DFT results

r2SCAN+rVV10 predicts that the etch reaction PdCl2(s) + NH3(g) → PdCl2(NH3)(g) of bulk PdCl2 (Pnnm) has a total reaction energy per atom removed of 1.26 eV.

B2GP-PLYP-D3(BJ)//ωB97X-D3(BJ) predicts that gaseous InMe2(tBu) (name: (tert-butyl)dimethylindium) (remark: not checked against measurements) has a vertical ionization potential of 7.94 eV, an IE_ad of 7.00 eV, an EA (adiabatic) of 0.38 eV and a VDE of the anion of 1.07 eV.

HSE06 on r2SCAN geometries gives an O atom (bonded to 1 In, 1 Ga and 2 Zn; 3.32 Å from the defect) at interstitial H (charge -1; as a hydroxyl; nearest metals Zn at 2.3 Å, Zn at 2.6 Å, Zn at 2.6 Å, In at 2.7 Å and Zn at 2.9 Å) in InGaZnO4 (amorphous, quench rate = 3 K/ps) (remark: such values missed their lab check; a learned potential made the glass; metals trap two of the electrons, and in HSE06 such forms are almost never as stable as charge +1; includes a lasting rearrangement of the glass) a ¹⁷O quadrupolar coupling constant C_Q of 2.63 MHz.

PBEsol on rescaled r2SCAN geometries predicts that interstitial S in cubic NiAl (Pm-3m) (under 1 bar of S2, if no compound forms) (remark: not checked against measurements) has a log10 of the sulfur solubility (atoms per host atom) at 100 °C of -44.6, a log10 of the sulfur solubility (atoms per host atom) at 400 °C of -26.5 and a log10 of the sulfur solubility (atoms per host atom) at 800 °C of -18.1.